Calculated properties

According to PBEsol, Ca3PClBr2 in P4/mmm (remark: without LO-TO splitting) has a highest Γ-point phonon frequency of 254 1/cm. According to AM05, Rb2SnH5F in I4mm (remark: without LO-TO splitting) has a highest Γ-point phonon frequency of 1567 1/cm.